Formula	Space group	Case	Functional	EA [eV]
Sn2GeSeTe2(11-20)	P3m1, No. 156	slab thickness = 8.5 Å	WC	4.01
ordered Sn0.5Si0.5O2(110)	C222_1, No. 20	slab thickness = 5.3 Å	PBE	5.61
MgGeN2	P3m1	(11-20) surface, 9.6 Å film	PBE+D3(BJ)	4.06
SnPb2SeTe2(11-20)	P-3m1, No. 164	slab thickness = 8.9 Å	r2SCAN	3.71